Relaxed structures from a DFT study of an ordered monolayer of the carboxylic acid C12H25NO2 (R-COOH → RCOO* + H*, R = 11-aminoundecyl, H* on a surface anion) on bare Cu2O(111)

They can include metastable forms, forms that only their symmetry keeps from distorting, and reference structures, such as a clean host or a free molecule. Many lattices were held, and may come from another functional. Learned potentials proposed many of the starting structures, and made any amorphous part.

A slab (36 C, 32 Cu, 75 H, 3 N and 22 O atoms), relaxed in rev-vdW-DF2 with the first 24 atoms held:
168
Lattice="0 10.3618 0 -5.9824 0 0 0 0 48" pbc="T T F"
O -2.482 1.739 1
O -5.474 6.92 1
Cu -1.04 2.603 1.627
Cu -4.031 7.784 1.627
Cu -2.604 0.077 1.687
Cu -3.858 2.662 1.716
Cu -5.595 5.258 1.687
Cu -0.867 7.843 1.716
O -5.477 3.472 2.111
O -2.486 8.653 2.111
Cu -2.011 4.684 2.224
Cu -5.002 9.865 2.224
O -0.15 0.395 3.472
O -3.141 5.576 3.472
Cu -5.933 3.676 3.914
Cu -2.941 8.857 3.914
Cu -4.649 1.229 4.211
Cu -1.657 1.218 4.158
Cu -4.649 6.399 4.158
Cu -1.658 6.41 4.211
Cu -3.211 3.872 4.253
Cu -0.219 9.053 4.253
O -3.14 2.11 4.836
O -0.149 7.291 4.836
O -0.242 3.82 5.787
O -3.227 9.014 5.785
Cu -0.229 2.113 6.583
Cu -4.733 4.667 6.567
Cu -1.729 4.685 6.553
Cu -3.231 7.295 6.555
Cu -4.713 9.871 6.559
Cu -1.735 9.865 6.563
Cu -3.179 2.041 6.672
Cu -0.216 7.266 6.655
O -0.232 0.371 7.297
O -3.233 5.554 7.282
O -3.224 2.003 8.511
O -0.289 7.282 8.48
Cu -4.772 2.924 8.905
Cu -0.266 5.509 8.937
Cu -4.715 8.155 8.918
Cu -1.841 8.178 8.896
Cu -1.702 2.906 9.003
Cu -3.247 0.274 9.149
Cu -0.271 0.236 9.17
Cu -3.218 5.736 9.151
O -0.237 3.819 9.692
O -3.283 8.91 9.824
H -0.124 3.822 10.729
H -3.273 8.436 10.809
O -3.165 5.634 11.015
O -0.25 10.218 11.01
O -2.084 1.027 11.582
O -4.114 2.526 11.609
C -1.186 0.18 11.84
H -3.378 1.864 11.875
C -3.166 6.447 12.005
O -3.225 7.717 11.958
O -5.897 3.708 12.178
C -4.995 2.915 12.506
H -1.05 8.729 12.942
C -1.144 9.804 13.177
H -3.002 4.747 13.316
C -3.11 5.84 13.398
H -3.261 9.752 13.523
H -5.251 5.832 13.725
H -0.202 10.079 13.688
H -4.768 1.308 13.887
C -4.924 2.401 13.921
H -2.199 6.228 13.892
H -1.077 2.409 14.135
C -2.353 10.062 14.07
H -2.443 0.786 14.249
C -4.348 6.24 14.218
H -4.445 7.34 14.184
H -4.013 2.816 14.396
C -0.2 2.776 14.697
H -0.3 3.875 14.704
H -2.255 8.252 15.274
C -2.313 9.347 15.424
H -4.192 4.678 15.727
C -4.304 5.779 15.676
H -4.452 9.361 15.737
H -0.471 5.82 15.926
H -1.393 9.629 15.974
H -0.18 1.147 16.132
C -0.249 2.251 16.126
H -3.403 6.195 16.169
H -3.623 0.439 16.335
H -2.403 2.327 16.251
C -3.54 9.698 16.271
H -5.642 7.305 16.426
C -5.554 6.201 16.452
H -5.352 2.615 16.694
C -1.531 2.694 16.828
H -1.597 3.799 16.798
H -3.512 8.027 17.664
C -3.555 9.132 17.693
H -5.51 4.621 17.938
C -5.588 5.725 17.906
H -5.701 9.26 17.932
H -1.76 5.805 18.093
H -2.641 9.458 18.229
H -1.612 1.115 18.308
C -1.65 2.221 18.273
H -3.806 2.364 18.378
H -4.695 6.105 18.44
H -4.827 0.332 18.475
C -4.791 9.587 18.474
C -0.869 6.172 18.643
H -0.936 7.277 18.613
H -0.77 2.573 18.847
H -2.96 3.819 18.912
C -2.926 2.713 18.954
H -4.852 7.983 19.935
C -4.864 9.089 19.918
H -0.907 4.598 20.136
C -0.952 5.703 20.098
H -1.028 9.293 20.082
H -3.105 5.842 20.234
H -3.038 1.148 20.445
C -3.058 2.255 20.404
H -5.208 2.434 20.505
H -3.957 9.41 20.466
H -0.125 0.349 20.622
C -0.125 9.604 20.646
H -0.063 6.062 20.651
C -2.219 6.192 20.801
H -2.255 7.297 20.758
H -2.171 2.594 20.975
H -4.341 3.875 21.042
C -4.324 2.769 21.084
H -0.27 8.028 22.128
C -0.255 9.134 22.096
H -2.412 9.365 22.207
H -2.326 4.634 22.303
C -2.347 5.74 22.257
H -4.511 5.899 22.334
C -4.468 2.309 22.534
H -4.439 1.203 22.574
H -0.647 2.442 22.602
H -1.502 0.429 22.717
H -5.342 9.445 22.67
H -1.469 6.086 22.836
C -1.513 9.685 22.767
C -3.633 6.254 22.906
H -3.659 7.36 22.852
H -3.594 2.651 23.122
H -5.802 3.911 23.145
C -5.76 2.805 23.182
C -1.673 9.266 24.223
H -1.779 8.168 24.285
H -3.814 4.727 24.425
C -3.802 5.83 24.36
C -5.92 2.351 24.627
H -5.815 1.253 24.683
H -2.77 0.546 24.786
H -5.106 7.355 24.814
H -0.74 9.527 24.774
N -2.881 9.885 24.794
H -2.918 6.176 24.941
N -5.083 6.332 24.888
H -1.412 3.725 25.032
N -1.274 2.713 25.135
H -5.089 2.777 25.232
H -2.995 9.612 25.774
H -5.178 6.107 25.881
H -1.342 2.514 26.137

A slab (36 C, 32 Cu, 75 H, 3 N and 22 O atoms), relaxed in rev-vdW-DF2 with the first 24 atoms held:
168
Lattice="0 10.3618 0 -5.9824 0 0 0 0 48" pbc="T T F"
O -2.482 1.739 1
O -5.474 6.92 1
Cu -1.04 2.603 1.627
Cu -4.031 7.784 1.627
Cu -2.604 0.077 1.687
Cu -3.858 2.662 1.716
Cu -5.595 5.258 1.687
Cu -0.867 7.843 1.716
O -5.477 3.472 2.111
O -2.486 8.653 2.111
Cu -2.011 4.684 2.224
Cu -5.002 9.865 2.224
O -0.15 0.395 3.472
O -3.141 5.576 3.472
Cu -5.933 3.676 3.914
Cu -2.941 8.857 3.914
Cu -4.649 1.229 4.211
Cu -1.657 1.218 4.158
Cu -4.649 6.399 4.158
Cu -1.658 6.41 4.211
Cu -3.211 3.872 4.253
Cu -0.219 9.053 4.253
O -3.14 2.11 4.836
O -0.149 7.291 4.836
O -0.227 3.827 5.788
O -3.255 9.003 5.783
Cu -1.761 9.865 6.544
Cu -0.233 2.129 6.593
Cu -4.723 4.673 6.572
Cu -1.704 4.69 6.556
Cu -3.234 7.289 6.565
Cu -4.732 9.871 6.562
Cu -3.175 2.131 6.666
Cu -0.208 7.224 6.662
O -0.258 0.381 7.277
O -3.211 5.543 7.273
O -3.248 2.168 8.5
O -0.285 7.193 8.484
Cu -1.85 8.109 8.822
Cu -3.239 0.355 8.862
Cu -4.816 3.099 8.852
Cu -0.444 0.188 9.13
Cu -1.702 2.945 9.108
Cu -3.265 5.592 9.141
Cu -4.764 8.102 9.1
Cu -0.237 5.501 9.262
O -3.249 9.039 9.68
O -0.247 3.74 9.95
H -2.846 9.133 10.641
H -5.949 3.518 10.887
O -0.272 0.066 11.006
O -3.293 5.618 11.013
O -5.303 6.661 11.095
H -4.871 0.754 11.403
O -3.922 1.073 11.635
C -4.306 6.122 11.653
O -1.964 9.151 11.829
C -0.809 9.623 11.897
C -3.915 2.319 12.099
H -1.78 2.151 12.157
O -4.944 3.016 12.163
H -2.435 3.825 12.214
C -2.57 2.792 12.581
H -4.884 9.109 12.686
C -5.906 9.274 13.07
C -4.253 6.026 13.164
H -2.12 6.338 13.342
H -4.232 4.954 13.422
H -3.065 7.81 13.495
H -0.289 8.322 13.483
H -5.196 6.434 13.562
H -5.685 0.975 13.746
C -3.051 6.745 13.78
C -2.491 2.773 14.122
H -0.338 3.021 14.191
C -5.859 10.337 14.179
H -1.24 4.525 14.316
H -2.516 1.725 14.475
H -3.388 3.267 14.539
H -3.786 9.977 14.629
H -0.856 0.02 14.693
C -1.236 3.47 14.65
C -4.749 10.004 15.177
C -3.023 6.62 15.301
H -0.907 7.02 15.48
H -2.972 5.554 15.593
H -1.931 8.451 15.647
H -4.906 8.98 15.565
H -3.975 6.999 15.724
C -1.856 7.382 15.925
H -4.536 1.644 15.97
C -1.122 3.412 16.174
H -4.965 3.745 16.26
C -4.637 0.611 16.35
H -5.926 5.214 16.413
H -1.085 2.355 16.499
H -2.038 3.837 16.631
H -2.521 0.303 16.669
C -5.884 4.153 16.723
H -5.574 0.591 16.941
C -3.456 0.289 17.266
C -1.775 7.259 17.444
H -5.642 7.681 17.569
H -3.56 9.616 17.642
H -1.699 6.193 17.726
H -0.693 9.102 17.762
H -2.721 7.62 17.895
C -0.601 8.034 18.037
H -3.218 2.281 18.069
C -5.761 4.069 18.245
H -3.627 4.419 18.341
C -3.312 1.245 18.446
H -5.71 3.006 18.549
H -4.602 5.879 18.499
H -1.19 0.944 18.744
H -0.701 4.472 18.709
C -4.551 4.817 18.804
H -4.239 1.223 19.051
C -2.12 0.927 19.347
C -0.485 7.909 19.554
H -4.35 8.329 19.654
H -2.218 10.256 19.732
H -0.399 6.842 19.83
H -5.378 9.752 19.855
H -1.423 8.263 20.025
H -1.876 2.925 20.128
C -5.286 8.684 20.132
C -4.427 4.73 20.326
H -2.299 5.089 20.392
C -1.98 1.895 20.518
H -4.37 3.668 20.63
H -3.277 6.545 20.559
H -5.349 5.13 20.791
H -5.845 1.597 20.869
C -3.216 5.486 20.871
H -2.917 1.887 21.109
C -0.807 1.591 21.449
C -5.155 8.561 21.648
H -3.02 8.912 21.748
H -4 0.012 21.934
H -0.916 0.567 21.853
H -5.095 7.494 21.929
H -0.096 8.94 22.128
H -0.586 3.608 22.176
C -3.946 9.304 22.214
H -0.927 5.778 22.286
C -3.05 5.412 22.391
C -0.711 2.594 22.596
H -1.887 7.222 22.564
H -2.985 4.356 22.71
H -3.939 5.843 22.892
C -1.793 6.161 22.857
H -4.607 2.216 23.036
H -1.664 2.612 23.159
C -5.566 2.333 23.59
C -3.829 9.19 23.738
H -2.544 0.419 24.043
H -3.842 8.125 24.03
H -5.747 1.378 24.112
H -1.797 9.309 24.097
H -5.062 4.233 24.229
H -4.731 9.631 24.201
N -1.444 6.104 24.273
N -2.653 9.81 24.35
N -5.529 3.4 24.599
H -1.221 5.147 24.57
H -2.199 6.456 24.865
H -5.001 3.111 25.425

A slab (36 C, 32 Cu, 75 H, 3 N and 22 O atoms), relaxed in rev-vdW-DF2 with the first 24 atoms held:
168
Lattice="0 10.3618 0 -5.9824 0 0 0 0 48" pbc="T T F"
O -2.482 1.739 1
O -5.474 6.92 1
Cu -1.04 2.603 1.627
Cu -4.031 7.784 1.627
Cu -2.604 0.077 1.687
Cu -3.858 2.662 1.716
Cu -5.595 5.258 1.687
Cu -0.867 7.843 1.716
O -5.477 3.472 2.111
O -2.486 8.653 2.111
Cu -2.011 4.684 2.224
Cu -5.002 9.865 2.224
O -0.15 0.395 3.472
O -3.141 5.576 3.472
Cu -5.933 3.676 3.914
Cu -2.941 8.857 3.914
Cu -4.649 1.229 4.211
Cu -1.657 1.218 4.158
Cu -4.649 6.399 4.158
Cu -1.658 6.41 4.211
Cu -3.211 3.872 4.253
Cu -0.219 9.053 4.253
O -3.14 2.11 4.836
O -0.149 7.291 4.836
O -0.235 3.805 5.784
O -3.244 9.051 5.783
Cu -4.735 4.673 6.536
Cu -1.714 4.685 6.517
Cu -3.219 7.333 6.531
Cu -0.244 2.107 6.592
Cu -4.729 9.893 6.576
Cu -1.756 9.878 6.58
Cu -3.214 2.081 6.66
Cu -0.178 7.255 6.675
O -3.223 5.575 7.183
O -0.258 0.369 7.318
O -3.29 2.123 8.482
O -0.207 7.25 8.521
Cu -1.757 8.178 8.912
Cu -3.232 0.374 9.037
Cu -1.759 3.014 9.015
Cu -4.813 3.054 8.987
Cu -3.124 5.606 9.034
Cu -4.662 8.146 9.013
Cu -0.235 5.511 9.14
Cu -0.243 0.665 9.169
O -3.199 9.02 9.775
O -0.304 3.815 9.876
H -3.108 8.929 10.798
H -0.284 3.396 10.876
O -3.053 5.754 10.903
O -5.943 0.648 11.002
O -3.383 3.533 11.166
C -3.3 4.674 11.641
H -1.994 6.701 11.572
C -5.694 1.475 11.964
O -0.124 2.668 12.056
O -1.315 7.137 12.22
O -2.804 8.84 12.285
H -3.744 1.162 12.579
C -1.828 8.23 12.76
C -4.743 0.928 13.002
H -4.804 10.192 12.995
C -3.453 4.936 13.125
H -3.577 6.016 13.305
H -4.381 4.431 13.446
H -1.313 4.752 13.446
H -2.219 3.288 13.799
C -2.248 4.387 13.906
H -0.986 9.761 13.943
H -5.1 8.129 14.047
C -1.218 8.687 14.054
C -4.813 1.475 14.425
H -4.765 2.577 14.415
H -0.211 6.825 14.528
C -0.035 7.91 14.626
H -2.705 1.179 14.76
H -2.059 8.66 14.775
H -5.783 1.214 14.893
C -3.66 0.892 15.245
H -3.704 10.149 15.178
C -2.267 4.781 15.382
H -2.273 5.886 15.471
H -0.136 4.539 15.648
H -3.21 4.436 15.853
H -1.08 3.11 16.069
C -1.071 4.214 16.147
C -5.832 8.277 16.099
H -5.732 9.375 16.199
H -3.707 7.897 16.288
H -0.779 8.013 16.645
C -3.609 1.291 16.717
H -4.726 6.503 16.671
H -3.555 2.392 16.811
C -4.651 7.602 16.789
H -1.482 0.957 16.921
H -4.549 0.988 17.221
H -2.473 9.915 17.327
C -2.417 0.654 17.435
C -1.02 4.614 17.621
H -0.983 5.718 17.707
H -4.873 4.317 17.856
H -1.96 4.304 18.12
H -5.848 2.901 18.255
C -4.575 7.956 18.273
C -5.81 4.003 18.358
H -4.538 9.057 18.386
H -2.446 7.656 18.505
H -5.514 7.635 18.769
C -2.311 1.007 18.917
H -3.421 6.231 18.882
H -2.253 2.106 19.033
C -3.386 7.331 18.996
H -0.179 0.67 19.084
H -3.24 0.697 19.436
H -1.165 9.62 19.481
C -1.108 0.358 19.602
C -5.731 4.366 19.84
H -3.602 4.043 20.029
H -5.683 5.466 19.952
H -0.683 4.051 20.346
H -4.583 2.628 20.424
C -4.533 3.728 20.543
C -3.326 7.685 20.481
H -3.295 8.786 20.598
H -1.197 7.385 20.69
H -4.263 7.356 20.974
C -0.996 0.699 21.087
H -2.167 5.96 21.073
H -0.932 1.797 21.212
C -2.13 7.06 21.194
H -4.851 0.352 21.256
H -1.927 0.387 21.603
H -5.844 9.303 21.637
C -5.782 0.038 21.769
C -4.426 4.072 22.029
H -2.275 3.829 22.185
H -4.396 5.171 22.153
H -3.198 2.36 22.538
H -5.34 3.734 22.556
C -3.19 3.458 22.687
C -2.042 7.401 22.681
H -5.883 7.089 22.828
H -2.001 8.502 22.802
H -0.873 5.666 23.235
H -2.965 7.072 23.195
C -5.674 0.364 23.258
C -0.824 6.766 23.347
H -5.593 1.461 23.392
H -3.557 10.332 23.379
H -0.617 0.053 23.782
H -4.576 8.948 23.821
C -4.484 10.043 23.925
C -3.079 3.761 24.177
H -3.125 4.852 24.34
H -1.691 2.27 24.534
H -3.966 3.33 24.695
N -1.794 3.275 24.708
C -0.689 7.098 24.828
H -0.583 8.189 24.965
H -5.562 5.44 25.317
H -1.625 6.798 25.349
N -5.463 6.458 25.373
N -4.437 10.348 25.361
H -4.219 0.974 25.514
H -1.75 3.399 25.723
H -3.704 9.803 25.821
H -5.343 6.696 26.36

A slab (36 C, 32 Cu, 75 H, 3 N and 22 O atoms), relaxed in rev-vdW-DF2 with the first 24 atoms held:
168
Lattice="0 10.3618 0 -5.9824 0 0 0 0 48" pbc="T T F"
O -2.482 1.739 1
O -5.474 6.92 1
Cu -1.04 2.603 1.627
Cu -4.031 7.784 1.627
Cu -2.604 0.077 1.687
Cu -3.858 2.662 1.716
Cu -5.595 5.258 1.687
Cu -0.867 7.843 1.716
O -5.477 3.472 2.111
O -2.486 8.653 2.111
Cu -2.011 4.684 2.224
Cu -5.002 9.865 2.224
O -0.15 0.395 3.472
O -3.141 5.576 3.472
Cu -5.933 3.676 3.914
Cu -2.941 8.857 3.914
Cu -4.649 1.229 4.211
Cu -1.657 1.218 4.158
Cu -4.649 6.399 4.158
Cu -1.658 6.41 4.211
Cu -3.211 3.872 4.253
Cu -0.219 9.053 4.253
O -3.14 2.11 4.836
O -0.149 7.291 4.836
O -0.239 3.834 5.784
O -3.216 8.986 5.793
Cu -4.722 4.691 6.533
Cu -1.724 9.868 6.547
Cu -0.192 2.117 6.571
Cu -1.724 4.697 6.575
Cu -3.253 7.28 6.585
Cu -4.702 9.847 6.552
Cu -3.063 2.018 6.655
Cu -0.353 7.336 6.664
O -0.21 0.366 7.277
O -3.24 5.547 7.323
O -2.965 1.969 8.477
O -0.551 7.37 8.502
Cu -4.513 2.895 8.824
Cu -0.307 5.556 8.756
Cu -1.446 2.891 9.003
Cu -4.933 8.193 8.955
Cu -3.268 0.265 9.055
Cu -0.18 0.307 9.157
Cu -3.529 5.703 9.177
Cu -2.064 8.154 9.189
O -5.926 3.881 9.507
O -3.543 9.01 9.932
H -5.694 4.117 10.505
H -3.958 9.176 10.889
O -0.529 0.105 10.984
O -2.489 3.283 11.04
O -3.735 6.012 11.024
O -5.369 4.646 11.8
C -4.529 5.604 11.937
C -0.043 9.744 11.936
O -4.817 9.381 12.058
C -2.367 3.019 12.24
H -3.335 1.148 12.378
H -0.742 4.102 12.513
H -1.376 8.239 12.491
H -4.297 2.505 12.925
C -1.073 9.218 12.927
H -1.976 9.845 12.878
C -3.279 2.076 12.975
O -1.422 3.551 13.021
H -3.819 7.196 13.143
C -4.514 6.351 13.25
H -5.526 6.78 13.351
H -1.82 1.412 14.42
C -2.855 1.802 14.414
H -3.237 5.013 14.406
H -5.557 8.63 14.375
C -0.612 9.002 14.372
H -5.352 3.708 14.459
C -4.191 5.56 14.531
H -1.567 7.072 14.548
H -3.817 10.235 14.584
H -0.587 9.97 14.903
H -2.81 2.753 14.973
H -0.28 5.115 15.001
C -3.772 0.829 15.138
H -4.806 1.225 15.136
C -5.274 4.62 15.073
C -1.522 8.023 15.118
H -2.558 8.414 15.123
H -3.995 6.324 15.304
H -0.136 2.364 16.539
C -5.013 4.235 16.532
H -0.06 7.303 16.545
H -2.292 0.173 16.571
C -3.32 0.585 16.575
H -4.011 3.769 16.617
C -1.086 7.723 16.553
H -2.084 5.809 16.694
H -4.315 9.043 16.801
H -3.251 1.553 17.108
C -0.072 3.291 17.142
H -1.075 3.757 17.082
H -4.962 5.156 17.146
H -1.021 8.666 17.128
H -5.269 0.064 17.341
C -2.027 6.754 17.269
H -3.053 7.174 17.259
C -4.243 10.007 17.341
H -4.726 2.485 18.647
C -5.736 2.94 18.598
H -0.828 1.056 18.694
H -0.627 5.992 18.738
C -1.642 6.436 18.713
H -2.696 4.547 18.805
H -2.784 9.316 18.783
C -3.804 9.75 18.78
H -4.836 7.862 18.985
H -1.767 2.451 19.238
H -5.667 3.875 19.188
H -3.722 0.353 19.318
C -0.755 1.999 19.27
H -1.576 7.374 19.297
C -2.632 5.486 19.389
H -3.647 5.931 19.351
C -4.758 8.824 19.53
H -5.777 9.26 19.51
H -5.354 1.235 20.75
C -0.382 1.689 20.722
C -2.284 5.158 20.84
H -3.362 3.282 20.928
H -1.276 4.701 20.884
H -1.435 10.164 20.906
H -3.34 8.11 21.001
C -4.354 8.555 20.978
H -5.416 6.681 21.148
H -0.297 2.639 21.284
C -1.369 0.769 21.442
H -2.383 1.212 21.392
H -2.214 6.097 21.422
C -3.295 4.225 21.507
H -4.303 4.682 21.451
H -4.274 9.515 21.522
C -5.331 7.633 21.707
H -0.361 8.085 21.682
C -1.002 0.525 22.907
H -5.979 0.063 22.969
H -4.074 2.062 23.044
H -1.966 3.441 23.028
C -2.965 3.913 22.966
H -0.084 5.5 23.245
H -3.936 6.88 23.183
C -4.943 7.341 23.155
H -2.039 9.005 23.157
H -0.927 1.491 23.442
H -3.02 0.074 23.526
H -2.893 4.851 23.547
C -3.996 3.004 23.631
H -4.99 3.484 23.573
C -2.009 10.006 23.642
H -4.862 8.283 23.73
C -5.936 6.419 23.86
H -0.945 6.91 23.889
N -3.682 2.798 25.049
N -1.712 9.961 25.079
H -2.859 2.196 25.162
N -5.528 6.155 25.243
H -0.822 9.482 25.249
H -4.715 5.53 25.276
H -4.453 2.324 25.526
H -2.425 9.424 25.58
H -0.292 5.683 25.758

A slab (32 Cu and 16 O atoms), relaxed in rev-vdW-DF2 with the first 24 atoms held:
48
Lattice="0 10.3618 0 -5.9824 0 0 0 0 48" pbc="T T F"
O -2.482 1.739 1
O -5.474 6.92 1
Cu -1.04 2.603 1.627
Cu -4.031 7.784 1.627
Cu -2.604 0.077 1.687
Cu -3.858 2.662 1.716
Cu -5.595 5.258 1.687
Cu -0.867 7.843 1.716
O -5.477 3.472 2.111
O -2.486 8.653 2.111
Cu -2.011 4.684 2.224
Cu -5.002 9.865 2.224
O -0.15 0.395 3.472
O -3.141 5.576 3.472
Cu -5.933 3.676 3.914
Cu -2.941 8.857 3.914
Cu -4.649 1.229 4.211
Cu -1.657 1.218 4.158
Cu -4.649 6.399 4.158
Cu -1.658 6.41 4.211
Cu -3.211 3.872 4.253
Cu -0.219 9.053 4.253
O -3.14 2.11 4.836
O -0.149 7.291 4.836
O -0.352 3.864 5.742
O -3.144 9.017 5.777
Cu -0.209 2.103 6.363
Cu -3.251 7.253 6.392
Cu -4.873 4.739 6.502
Cu -1.856 4.706 6.46
Cu -4.597 9.919 6.513
Cu -1.629 9.875 6.454
Cu -3.368 2.22 6.691
Cu -0.093 7.429 6.697
O -0.138 0.392 7.154
O -3.353 5.547 7.194
O -3.675 2.402 8.542
O -5.972 7.615 8.565
Cu -0.924 1.246 8.667
Cu -2.789 6.462 8.774
Cu -5.286 3.226 9
Cu -0.376 5.851 9.03
Cu -3.295 0.652 9.058
Cu -2.138 3.324 9.07
Cu -4.373 8.431 9.065
Cu -1.529 8.528 9.104
O -0.679 4.194 9.716
O -2.987 9.377 9.787

A slab (12 C, 16 Cu, 25 H, 1 N and 10 O atoms), relaxed in rev-vdW-DF2 with the first 12 atoms held:
64
Lattice="2.9912 -5.1809 0 2.9912 5.1809 0 0 0 48" pbc="T T F"
O 3.5 1.739 1
Cu 1.951 -2.578 1.627
Cu 3.378 0.077 1.687
Cu 2.124 2.662 1.716
O 3.496 -1.709 2.111
Cu 0.98 -0.497 2.224
O 2.842 -4.786 3.472
Cu 3.041 -1.505 3.914
Cu 1.334 1.229 4.211
Cu 4.325 1.218 4.158
Cu 2.772 3.872 4.253
O 2.842 2.11 4.836
O 2.762 -1.354 5.78
Cu 1.285 -0.486 6.542
Cu 4.261 -0.496 6.525
Cu 2.779 -3.061 6.56
Cu 2.827 2.092 6.675
O 5.761 0.376 7.254
O 2.8 2.095 8.517
Cu 4.2 -2.213 8.889
Cu 2.772 0.301 8.954
Cu 1.343 -2.213 9.08
Cu 5.55 0.23 9.106
O 2.814 -1.352 9.787
H 3.379 -1.17 10.955
O 5.624 0.108 10.969
O 3.924 -1.064 11.947
C 5.085 -0.484 11.946
H 1.615 0.511 12.552
H 3.345 3.586 13.195
C 2.874 4.59 13.231
C 0.965 0.466 13.443
H 3.492 -3.714 13.538
H 5.154 -0.628 14.072
H 3.535 1.317 14.123
H 2.294 -0.836 14.534
C 1.803 0.146 14.681
C 2.866 1.195 14.999
H 2.38 2.179 15.15
H 1.139 0.029 15.56
H 2.458 -3.177 15.697
H 4.173 -0.145 16.09
C 3.698 0.846 16.233
C 4.772 1.881 16.566
H 4.296 2.869 16.718
H 3.023 0.727 17.104
H 4.339 -2.477 17.289
H 3.091 -4.644 17.645
C 2.603 -3.661 17.803
C 3.661 -2.616 18.154
H 3.168 -1.641 18.327
H 4.914 1.384 18.666
H 3.274 3.309 18.83
H 1.952 1.204 19.253
C 1.493 2.203 19.39
C 2.586 3.228 19.692
H 5.114 -0.954 19.816
H 3.8 -3.054 20.258
H 3.832 1.883 20.833
C 3.401 2.896 20.936
N 1.523 -1.335 21.093
H 1.169 -0.374 21.109
H 2.718 2.864 21.813
H 2.013 -1.486 21.978

A slab (12 C, 16 Cu, 25 H, 1 N and 10 O atoms), relaxed in rev-vdW-DF2 with the first 12 atoms held:
64
Lattice="2.9912 -5.1809 0 2.9912 5.1809 0 0 0 48" pbc="T T F"
O 3.5 1.739 1
Cu 1.951 -2.578 1.627
Cu 3.378 0.077 1.687
Cu 2.124 2.662 1.716
O 3.496 -1.709 2.111
Cu 0.98 -0.497 2.224
O 2.842 -4.786 3.472
Cu 3.041 -1.505 3.914
Cu 1.334 1.229 4.211
Cu 4.325 1.218 4.158
Cu 2.772 3.872 4.253
O 2.842 2.11 4.836
O 2.768 -1.354 5.785
Cu 1.284 -0.478 6.539
Cu 2.771 -3.064 6.564
Cu 4.25 -0.493 6.558
Cu 2.789 2.133 6.669
O 5.756 0.377 7.27
O 2.765 2.164 8.508
Cu 1.333 -2.138 8.931
Cu 2.81 0.35 8.862
Cu 3.007 -4.83 9.127
Cu 4.261 -2.111 9.093
O 2.753 -1.284 9.768
H 2.379 -0.971 10.792
O 3.184 -4.481 10.946
O 1.927 -0.446 11.89
C 1.036 0.469 11.884
H 2.795 2.467 12.521
H 3.269 -2.973 12.879
C 0.991 1.393 13.081
C 2.392 1.936 13.406
H 3.069 1.082 13.584
H 0.609 0.82 13.946
H 1.358 -1.459 14.158
H 4.81 -1.397 14.386
C 2.409 2.873 14.612
C 3.831 3.264 15.02
H 4.402 2.343 15.257
H 1.9 2.385 15.467
H 2.807 -0.08 15.717
H 0.301 -0.062 16.008
C 0.9 -0.971 16.219
C 2.326 -0.564 16.59
H 2.924 -1.474 16.794
H 3.405 3.732 17.092
H 4.325 1.234 17.309
H 1.814 1.29 17.586
C 2.399 0.373 17.796
C 3.827 0.763 18.179
H 4.413 -0.153 18.393
H 1.903 -0.105 18.663
H 2.835 -2.619 18.877
H 3.317 2.626 19.152
C 3.899 1.711 19.377
C 2.339 -3.085 19.752
H 2.929 -3.99 19.99
H 3.395 1.249 20.248
H 4.243 -1.302 20.463
H 1.787 -1.233 20.718
C 2.414 -2.127 20.935
N 3.813 -1.802 21.247
H 1.972 -2.608 21.825
H 3.872 -1.18 22.056

A slab (12 C, 16 Cu, 25 H, 1 N and 10 O atoms), relaxed in rev-vdW-DF2 with the first 12 atoms held:
64
Lattice="2.9912 -5.1809 0 2.9912 5.1809 0 0 0 48" pbc="T T F"
O 3.5 1.739 1
Cu 1.951 -2.578 1.627
Cu 3.378 0.077 1.687
Cu 2.124 2.662 1.716
O 3.496 -1.709 2.111
Cu 0.98 -0.497 2.224
O 2.842 -4.786 3.472
Cu 3.041 -1.505 3.914
Cu 1.334 1.229 4.211
Cu 4.325 1.218 4.158
Cu 2.772 3.872 4.253
O 2.842 2.11 4.836
O 2.769 -1.351 5.784
Cu 1.287 -0.474 6.538
Cu 2.773 -3.06 6.562
Cu 4.253 -0.49 6.557
Cu 2.789 2.14 6.67
O 5.757 0.381 7.269
O 2.766 2.17 8.509
Cu 2.816 0.349 8.835
Cu 1.332 -2.132 8.939
Cu 3.007 -4.819 9.127
Cu 4.257 -2.109 9.086
O 2.755 -1.275 9.765
H 2.399 -0.933 10.785
O 3.178 -4.478 10.947
O 1.974 -0.37 11.881
C 1.057 0.519 11.873
H 2.827 2.512 12.521
H 3.29 -2.901 12.828
C 1.002 1.463 13.055
C 2.399 1.999 13.404
H 3.064 1.142 13.61
H 0.594 0.906 13.92
H 1.364 -1.4 14.175
H 4.814 -1.313 14.343
C 2.398 2.955 14.596
C 3.814 3.336 15.031
H 4.37 2.413 15.29
H 1.864 2.486 15.447
H 2.786 -0.006 15.744
H 0.277 0.023 15.99
C 0.867 -0.887 16.221
C 2.289 -0.483 16.612
H 2.88 -1.395 16.83
H 3.356 3.827 17.091
H 4.288 1.305 17.347
H 1.773 1.378 17.591
C 2.35 0.459 17.814
C 3.775 0.844 18.214
H 4.352 -0.076 18.442
H 1.841 -0.012 18.676
H 2.795 -2.568 18.919
H 3.274 2.72 19.163
C 3.84 1.799 19.405
C 2.279 -3.01 19.796
H 2.853 -3.919 20.06
H 3.319 1.352 20.273
H 4.186 -1.22 20.481
H 1.731 -1.137 20.723
C 2.353 -2.029 20.961
N 3.752 -1.705 21.272
H 1.905 -2.49 21.858
H 3.811 -1.071 22.071

A slab (16 Cu and 8 O atoms), relaxed in rev-vdW-DF2 with the first 12 atoms held:
24
Lattice="2.9912 -5.1809 0 2.9912 5.1809 0 0 0 48" pbc="T T F"
O 3.5 1.739 1
Cu 1.951 -2.578 1.627
Cu 3.378 0.077 1.687
Cu 2.124 2.662 1.716
O 3.496 -1.709 2.111
Cu 0.98 -0.497 2.224
O 2.842 -4.786 3.472
Cu 3.041 -1.505 3.914
Cu 1.334 1.229 4.211
Cu 4.325 1.218 4.158
Cu 2.772 3.872 4.253
O 2.842 2.11 4.836
O 2.743 -1.376 5.763
Cu 4.262 -0.477 6.391
Cu 2.748 -3.088 6.504
Cu 1.244 -0.514 6.457
Cu 2.731 1.895 6.687
O 5.753 0.366 7.183
O 2.631 1.569 8.536
Cu 5.365 -0.716 8.701
Cu 2.737 -0.226 9.04
Cu 4.12 2.562 9.042
Cu 4.095 -2.716 9.099
O 2.627 -1.89 9.774
